First-principles data

| Formula | Space group | System | Functional | Remark | Result |
|---|---|---|---|---|---|
| Cs2CaMgSb2 | P-4m2 | - | PBEsol | - | static dielectric constant 12 |
| CoMn8 | I4/mmm | - | HSE06 | not the ground state; doubtful | calculated band gap 0.0 eV |
| AgF6PbRb | P312 | - | SevenNet-0 (machine-learned potential) | - | formation energy -2.0 eV per atom |
| ZnCd3C4N8 | R-3m | - | PBEsol | - | elastic constant C33 290.4 GPa; elastic constant C44 10.95 GPa; highest zone-centre vibration of the computed cell 2059 cm⁻¹; energy of mixing from CdCN2 and ZnCN2 in the R-3m structure 12.53 meV/atom; Poisson's ratio (Hill average) 0.385; longitudinal speed of sound in a polycrystal 5.402 km/s |
| VNO2F6 | Cmmm | at 1 GPa | vdW-DF2 | - | lowest optical phonon at the zone centre (negative if imaginary) -34.67 cm⁻¹ |
| PtRuSc2 | P4/mmm | +2% biaxial strain in the (100) plane | r²SCAN | - | lowest optical phonon at the zone centre (negative if imaginary) 118.8 cm⁻¹ |
| MgAu2Sn | P4/mmm | - | PBEsol | - | density of states within about 0.2 eV of the Fermi level 0.334 states/eV per atom; elastic constant C11 121.6 GPa; elastic constant C12 59.54 GPa; elastic constant C13 91.25 GPa; elastic constant C33 125.7 GPa; elastic constant C44 17.77 GPa |
| GaIn3N3Sb | R3m | - | r²SCAN-L | - | calculated band gap 0.0 eV |
| CdMgP2Sb2Si2 | C2 | - | PBEsol | doubtful | static dielectric constant 15 |
| F6LiRbZr | P312 | - | HSE06 | - | calculated smallest direct gap 9.458 eV; shear modulus (Hill average) 10.98 GPa; Young's modulus (Hill average) 28.57 GPa; elastic constant C11 45.12 GPa; elastic constant C12 20.43 GPa; elastic constant C13 13.89 GPa |
| Co4HfNbSi4 | Cmmm | +2.4% uniaxial strain along [100] | optB86b-vdW | - | density of states within about 0.2 eV of the Fermi level 0.540 states/eV per atom |
| Cd2HgIn3S3Sb3 | Cm | - | HSE06 | - | volume 31 Å³ per atom |
| N10Nb5Ta | Cm | - | PET-OMat-S (machine-learned potential) | - | formation energy -0.9 eV per atom |
| Cr2In | I4/mmm | - | PET-OMat-S (machine-learned potential) | - | lowest optical phonon at the zone centre (negative if imaginary) 145.0 cm⁻¹ |
| Rh3Ga2Al | P4/mmm | - | PET-OMat-S (machine-learned potential) | - | elastic constant C44 79.72 GPa; Poisson's ratio (Hill average) 0.336; longitudinal speed of sound in a polycrystal 5.312 km/s; transverse speed of sound in a polycrystal 2.643 km/s; elastic Debye temperature 367.7 K |
| Hf2NSc | P63/mmc | -2.4% uniaxial strain along [11-20] | LDA | - | density of states within about 0.2 eV of the Fermi level 1.059 states/eV per atom |